Computed values

copper (Fm-3m, No. 225), lead as a solute on the (111) face, stepped (557) surface, unreconstructed, close-packed {100}-faceted steps, 12.4 Å terraces, atomic Pb adsorbed at fcc terrace sites 7.6 Å apart parallel to the step
functional: GGA-PBEsol
remark: converged only to about 0.04 eV
work function change relative to the clean surface: -0.35 eV

cobalt metal (Fm-3m, No. 225), N atom adsorption on the (111) surface, bulk-terminated stepped (332) surface, B-type close-packed step with a triangular microfacet, 11.3 Å terraces, N at the step, one per 7.3 Å of step length, coordinated to 1 Co on the terrace, 1 at the step edge and 2 at the step foot
functional: GGA-PBEsol
remark: converged only to about 0.04 eV
work function change relative to the clean surface: 0.06 eV